Simulation summary

| Compound | Symmetry | System | Functional | Remark | Result |
|---|---|---|---|---|---|
| CdGa2SnAs4 | I-4, tetragonal | - | DFT-r2SCAN | - | magnetic moment per atom 0.00 μ_B/atom |
| Sr16Co7GeTe8O48 | P-1 | - | r²SCAN+U | - | E_form -2.23 eV atom⁻¹ |
| K4MnO4 | P-1 | - | r²SCAN+U | - | mean atomic volume 18.2 Å³/atom |
| PbZn11W12O48 | C2 | - | r²SCANh | - | mean atomic volume 11.2 Å³/atom |
| perovskite-type YRh3B | - | - | DFT-r2SCAN | - | mass density 9.32 g/cm^3; energy above the lowest-energy combination of other phases -52 meV per atom; cohesion energy 6.15 eV atom⁻¹; total DOS at the Fermi energy 0.60 per eV per atom |
| BiGaS3 | Ama2 | - | r²SCAN+rVV10 | - | E_form -0.59 eV atom⁻¹ |
| ordered Cd0.75Zn0.25S | I-42m, tetragonal | - | r²SCAN+rVV10 | - | magnetic moment per atom 0.00 μ_B/atom |
| InAsSe | Pnma, orthorhombic | - | DFT-HSE06 | - | computed Eg (direct) 1.21 eV; computed band gap with SOC 1.17 eV |
| La2Rh4SnSb3 | P-4m2, tetragonal | - | r²SCAN+rVV10 | the magnetic order is undecided | magnetic moment per atom 0.08 μ_B/atom |
| Zr8ON2 | C2/m, monoclinic | (001)-oriented surface | r²SCAN+rVV10 | - | work function 3.88 eV |
| CdGaSbS | R3m, rhombohedral | - | r²SCAN+rVV10 | - | hydrogenic donor binding energy 10.3 meV; effective Bohr radius of a hydrogenic donor 57.3 angstrom; ε_static (point-charge screening) 12.2 |
| Ba5Ta4O15 | P-3m1, trigonal | - | DFT-r2SCAN | - | shear modulus 67 GPa; Young's modulus E 171 GPa |
| Pd13Al2 | P-1, triclinic | (221)-oriented surface | DFT-PBEsol | - | work function 5.19 eV |
| CuMnHfS4 | Imma, orthorhombic | - | DFT-r2SCAN | - | mean atomic volume 19.1 Å³/atom |
| LaNb3O9 | C2/m | - | DFT-r2SCAN | - | magnetic moment per atom 0.00 μ_B/atom |
| Y3CoO6 | Cmc21 | - | r²SCAN+rVV10 | - | shear modulus 61 GPa; Young's modulus E 160 GPa |
| SrCu9Si2 | I4_1/amd, tetragonal | (001)-oriented surface | DFT-r2SCAN | - | surface formation energy 1.38 J m-2 |
| YZr5N4 | C2/m, monoclinic | Cl interstitial (Cl_i) | DFT-r2SCAN | - | binding energy Eb of one inserted Cl atom 0.87 eV; effective volume of one added chlorine atom 10.4 Å³; difference in total cell magnetic moment (with minus without one interstitial Cl atom) 0.00 μB |
| Sc11Os4 | Fm-3m, cubic | (311)-oriented surface | DFT-r2SCAN | - | surface formation energy 1.62 J m-2 |
| KCaPt6B2 | P6/mmm, hexagonal | - | r²SCAN+rVV10 | - | incompressibility 175 GPa |
| BaNb7O9 | P4/mmm, tetragonal | Al interstitial (Al_i) | DFT-r2SCAN | - | binding energy Eb of one inserted Al atom -1.89 eV; voltage on addition of one Al atom -0.63 V; effective volume of one added aluminum atom 12.9 Å³; difference in total cell magnetic moment (with minus without one interstitial Al atom) 0.00 μB |
| inverse perovskite Ti3AlN | - | - | DFT-r2SCAN | - | E_form -1.04 eV atom⁻¹ |
| Cd2ZnTe2Se | Cmc2_1, orthorhombic | Co interstitial (Co_i) | r²SCAN+rVV10 | may include the filling of a band | binding energy Eb of one inserted Co atom -2.79 eV |
| Lu2Ni4SiP3 | P4mm, tetragonal | - | DFT-r2SCAN | - | E_form -1.01 eV atom⁻¹ |